| Crystal | Theory | Remark | Gate electrode EWF [eV] |
|---|---|---|---|
| crystalline Ti<sub>3</sub>Mo/amorphous HfO<sub>2</sub> interface, interfacial oxygen 4.5 nm⁻² | DFT-r2SCAN | a learned potential made the glass; this method failed its lab check | 3.634 |
| crystalline TaZrN<sub>2</sub>/amorphous ZrO<sub>2</sub> interface, interfacial oxygen 2 nm⁻² | DFT-r2SCAN | a learned potential made the glass; this method failed its lab check | 3.704 |